[r2SCAN-D4//ωB97X-D3(BJ)] gas-phase DEA process e⁻ + Ni(NH2) → Ni + NH2⁻ (remark: not checked against measurements; the double hybrid and the other functionals disagree; an electronic state is unsure): reaction threshold energy from thermochemistry at 0 K = 2.27 eV
[r2SCAN+rVV10] isolated slab with 8 metal-atom layers built from bulk ferroelectric Pca21 ZrO2 in the (011) orientation, polar axis [001], (1×2) surface cell of 76 Å² with 1 × (F⁻ adsorbed on the P+ surface, F substituted for O on the P− surface) (remark: not checked against measurements; it may have no barrier to the lower form; only metastable): mean bond length of F bound to 1 cation (at the polarization's positive face) = 1.91 Å, mean Bader charge of F bound to 1 cation (at the polarization's positive face) = -0.70 e, ⟨M–O⟩ bond length of 2-coordinated O at the positive polar (P⁺) termination = 2.01 angstrom, mean net Bader charge of O coordinated to 2 metal atoms at the positive polar face = -1.24 e, ⟨M–O⟩ bond length of 3-coordinated O at the positive polar (P⁺) termination = 2.14 angstrom, mean net Bader charge of O coordinated to 3 metal atoms at the positive polar face = -1.31 e
[a collision-limit estimate on ωB97M(2)//PBE0-D3(BJ)] gas-phase reaction V(NH2)4 → V(NH2)3 + NH2 (remark: not checked against measurements): log10 of the upper limit to the high-pressure-limit rate constant (s⁻¹) at 200 °C = -17.4, log10 of the upper limit to the high-pressure-limit rate constant (s⁻¹) at 300 °C = -11.0, log10 of the upper limit to the high-pressure-limit rate constant (s⁻¹) at 400 °C = -6.5
[r2SCAN+rVV10 on rescaled PBEsol geometries] cubic Al (No. 225), type-B ledge (close-packed, with a triangular microfacet as its riser) on the (111)-oriented surface, unreconstructed, monatomic step, from vicinal (553), terrace width 10.7 Å (remark: such dipoles came out smaller than the few measured ones): step dipole moment per repeat unit (positive when it reduces the work function) = 0.004 D